r²SCAN+rVV10 predicts that a free-standing (110) film of 8 cation layers cut from monoclinic (P21/c) ZrO2 (with 3 × (O replaced by 2 F) on each face per 39 Å² cell) (remark: not checked against measurements) has a (d_1,2 − d_bulk)/d_bulk for cation planes numbered from the surface (mean over both sides of the slab) of 5.7 %, a (d_2,3 − d_bulk)/d_bulk for cation planes numbered from the surface (mean over both sides of the slab) of -0.1 %, a (d_3,4 − d_bulk)/d_bulk for cation planes numbered from the surface (mean over both sides of the slab) of 0.6 % and a (d_4,5 − d_bulk)/d_bulk for cation planes numbered from the surface (mean over both sides of the slab) of -0.1 %. r²SCAN+rVV10 gives an unsupported 5-cation-layer HfO₂ (111) slab cleaved from the centrosymmetric orthorhombic Pbcn phase (indexed on a 4.9 × 5.7 × 5.2 Å cell, with 2 × (O replaced by NH) on each face per 48 Å² cell) (remark: not checked against measurements; it may have no barrier to the lower form; sensitive to the arrangement of H; only metastable) a relative change in interlayer spacing from the bulk value for cation layers 1 and 2 (layer 1 at the face with the higher vacuum level) of -1.4 %, a relative change in interlayer spacing from the bulk value for cation layers 2 and 3 (layer 1 at the face with the higher vacuum level) of 0.2 %, a relative change in interlayer spacing from the bulk value for cation layers 3 and 4 (layer 1 at the face with the higher vacuum level) of -1.8 % and a relative change in interlayer spacing from the bulk value for cation layers 4 and 5 (layer 1 at the face with the higher vacuum level) of -6.0 %. r²SCAN+rVV10 predicts that a slab model of the orthorhombic Pca21 Hf₀.₅Zr₀.₅O₂ (101) surface (free-standing, 6 cation layers) (polar axis c, Hf and Zr in alternate planes, 1×2 cell, with 1 × (O²⁻ added on the positive face and O²⁻ taken off on the negative face) per 74 Å² cell) (remark: not checked against measurements) has an expansion (+) or contraction (−) of the 1–2 cation layer spacing relative to bulk (numbering starts at the face the polarization points toward) of -19.6 %, an expansion (+) or contraction (−) of the 2–3 cation layer spacing relative to bulk (numbering starts at the face the polarization points toward) of 8.9 %, an expansion (+) or contraction (−) of the 3–4 cation layer spacing relative to bulk (numbering starts at the face the polarization points toward) of -1.5 %, an expansion (+) or contraction (−) of the 4–5 cation layer spacing relative to bulk (numbering starts at the face the polarization points toward) of 2.6 % and an expansion (+) or contraction (−) of the 5–6 cation layer spacing relative to bulk (numbering starts at the face the polarization points toward) of -7.6 %.